{"compound": "surface reaction CH₃C(CH₂)NC(CH₃)NC(CH₂)CH₂* → CH₂C(CH₂)NC(CH₃)NC(CH₂)CH₂* + H* on the Ni-terminated δ-Ni₂Si(100) surface (axes b < a < c)", "method": "r2SCAN+rVV10//rev-vdW-DF2", "remark": "the same calculation in rev-vdW-DF2 missed its lab check", "E_TS − E_IS, with the adsorbed reactant as initial state [eV]": 0.73}
{"compound": "ring-opening reaction of cyclo[C(C)CCHCHCH]* to adsorbed CCHCHCHCC over Ir(111)", "method": "optB88-vdW//rev-vdW-DF2", "remark": "the same calculation in rev-vdW-DF2 missed its lab check", "E_TS − E_IS, with the adsorbed reactant as initial state [eV]": 0.93}